## Y4Ru3Ag (P4/mmm)
r2SCAN results
principal component of the electric field gradient at the yttrium site: 1.98 ×10²¹ V/m²
electric field gradient asymmetry η at the yttrium nucleus: 0.87
principal component of the electric field gradient at the silver site: 0.77 ×10²¹ V/m²
electric field gradient asymmetry η at the silver nucleus: 0.00

## C$_5$H$_4$CaN$_2$O$_5$ (No. 14)
r²SCAN+rVV10 results
number of 1s electrons per hydrogen atom in filled states: 0.5
hydrogen 1s band centre (filled states only, valence band top at zero): -7.78 eV

## U$_4$Al$_7$Si$_5$ (No. 139)
r2SCAN results
remark: metallic, and in good metals electrons carry most of the heat
Pugh ratio (K/G): 1.09
longitudinal sound velocity v$_L$: 5.01 km/s
shear wave velocity: 3.22 km/s
mean acoustic wave velocity: 3.53 km/s
Debye temperature T$_D$: 399 K
theoretical minimum κ$_L$: 0.92 W/mK

## Cs$_3$Pb$_2$SnCl$_9$ (No. 164)
r²SCAN+rVV10 results
mean atoms-in-molecules (AIM) charge on Cs: 0.90 e
mean atoms-in-molecules (AIM) charge on Pb: 1.30 e
mean atoms-in-molecules (AIM) charge on Sn: 1.36 e
mean atoms-in-molecules (AIM) charge on Cl: -0.74 e

## RhZn$_5$ (No. 65)
r2SCAN results
imaginary dielectric function ε$_2$ (interband only) at 3 eV: 18
imaginary dielectric function ε$_2$ (interband only) at 5 eV: 8.6

## V$_3$MoFe$_2$ (No. 123)
r2SCAN results
ε$_1$ at 633 nm: 5.2
Im(ε) at 633 nm: 29

## Pt2B (Pnma)
r2SCAN results
average Bader volume per Pt atom: 17.4 Å^3
average Bader volume per B atom: 5.5 Å^3

## ordered Hf$_{0.5}$Ti$_{0.5}$CoBi (No. 6)
r2SCAN results
cell volume per atom: 18.7 Å³ per atom

## Zn$_5$Ga (No. 65)
r2SCAN results
reflectivity (450 nm): 81 %
reflectivity (550 nm): 81 %
reflectivity (633 nm): 93 %
reflectivity (650 nm): 94 %

## SrTiSi$_2$O$_7$ (No. 5)
r2SCAN results
44 component of the elastic stiffness tensor in Voigt notation: 101 GPa
55 component of the elastic stiffness tensor in Voigt notation: 94.3 GPa
66 component of the elastic stiffness tensor in Voigt notation: 59.9 GPa
15 component of the elastic stiffness tensor in Voigt notation: -2.2 GPa
25 component of the elastic stiffness tensor in Voigt notation: 38.7 GPa
35 component of the elastic stiffness tensor in Voigt notation: 11.6 GPa

## AgInSn (No. 8)
r2SCAN results
N(E$_F$): 0.29 per eV per atom

## SrHgCd2F8 (Pmmm)
r2SCAN results
E_above_hull: 15 meV per atom
atomisation energy per atom: 3.65 eV per atom
ρ: 6.53 g/cc
formation energy with SOC: -2.689 eV per atom